Simulation summary

crystal  method  energy from the start [eV]
Si: the Si(001) surface with 1 Cl, 3 Ge and 2 Si added, structure 266dbf  Ours   (PBEsol)  -1.46